Calculated properties

* AlNbN2 [P63mc], (10-10) surface: r²SCAN E_vac − EF 3.2 eV
* RaSnO3 [P63/mmc]: HSE06 calculated Eg (direct) 2.90 eV, bandgap calculated with spin–orbit coupling (SOC) 2.82 eV
* ordered Mg0.2Zn0.8Se [I-4m2]: r²SCAN+rVV10 enthalpy of formation -0.9 eV atom⁻¹
* smithsonite (ZnCO3) [R-3c]: HSE06 with spin-orbit coupling where it matters, over all directions average electron effective mass 0.69 m₀
* LiGaSe2 [P41212], (100) face: r²SCAN+rVV10 IP 6.4 eV
* Fe5B6 [Cmmm]: r²SCAN crystal density 6.60 g/cm³, energy relative to competing phases 54 meV/atom, atomisation energy per atom 5.68 eV atom⁻¹, N(EF) 0.47 per eV per atom
* Ba3CuScZrO7 [P4/nmm]: r²SCAN V/N 16 Å³ per atom
* PbPr6O4(PO4)4 [P-1]: HSE06 (remark: 4f moments left out) net magnetic moment μ 0.0 μB/atom
* ordered Hg0.5Cd0.5SiAs2 [I-4]: HSE06 calculated energy gap 0.9 eV
* Na2Ba3O4 [R-3m]: r²SCAN+rVV10 bulk modulus 72 GPa
* Cr2Zr2TiO12 [Pbcn]: r²SCAN clamped-ion dielectric permittivity ε(∞) 3.73, min. optical phonon freq. (Γ point) 37 cm-1, max. Gamma-point phonon frequency (incl. LO/TO splitting) 1051 cm-1
* Ti5Ge2Ta2N10 [P-3m1], (0001) face: r²SCAN E_vac − EF 5.5 eV